1. Sc2Hf5Ir3 [#127]: r2SCAN volume 20.6 Å³ per atom
2. PbTeS3 [#19]: r2SCAN volume 28.1 Å³ per atom
3. PbPt(CN)4 [#13]: r²SCAN+rVV10 formation energy 0.23 eV per atom
4. (NF3)(BrF5) [#36]: r²SCAN+D4 formation energy -0.82 eV per atom
5. SrMg2Sb2 [P-3m1]: DD-r²SCANH with spin-orbit coupling excess of the least direct gap over the band gap by DD-r2SCANH 0.80 eV
6. SrPb5Sn2 [#139]: PBEsol volume 29.4 Å³ per atom
7. hcp platinum monohydride: r2SCAN net magnetic moment 0.00 μB per atom
8. GaGeTe (gallium germanium telluride) [#166]: r²SCAN+rVV10 hole mass in the heaviest direction 0.76 mₑ, holes' distance to the next band at their edge 0.76 eV, electrons' least distance to the next band, among the states near their edge 0.60 eV, holes' least distance to the next band, among the states near their edge 0.66 eV, mean mass of the heavier carrier 0.23 mₑ
9. Li2CdGeO4 [#82]: r2SCAN hole mass in the heaviest direction 46.41 mₑ, holes' distance to the next band at their edge 0.27 eV, electrons' least distance to the next band, among the states near their edge 3.71 eV, holes' least distance to the next band, among the states near their edge 0.00 eV
10. RbNbBr2Cl4 [#2]: PBEsol computed least direct gap 1.90 eV
11. La3AgSnS7 [#173]: r2SCAN net magnetic moment 0.00 μB per atom
12. Mg6AuPb2 [#189]: anisotropic Eliashberg theory in PBEsol superconducting temperature by anisotropic Eliashberg theory 0.2 K